Calculated properties

Formula & Space group & Functional & Result \\
\hline
Sr2Bi2Te5 & P-3m1 & derived from AMSET without the carriers' screening of phonons (r²SCAN's bands fitted to HSE06's, with spin-orbit coupling), and from the phonons' Boltzmann equation (r²SCAN+rVV10) & peak figure of merit with electrons at 600 K for the lattice scaled from 300 K 0.113 \\
Ga4As3N & P-43m & DFT-r2SCAN & bulk modulus 88 GPa \\